First-principles data

Ru-on-Ru(10-15) thermal ALD with (η⁴-TMM)Ru(CO)₃ dosed first, O₃ second and H₂ third, doses: 10 Pa for 2 s then 100 Pa for 10 s then 100 Pa for 10 s, with 5 s purges, tmm: trimethylenemethane by a mean-field microkinetic model on optB88-vdW//rev-vdW-DF2 (worse than guessing on published processes) (remark: this model missed its lab check; every site acts as a step edge in the model; the precursor already loosens a ligand as it lands; the model has no sink for the precursor's carbon, so any that stays limits growth; no growth of Ru; that may be false, as this functional puts deposition too far uphill; not yet steady) → net growth per cycle (GPC) of Ru at 100 °C 0.0069 atoms/nm²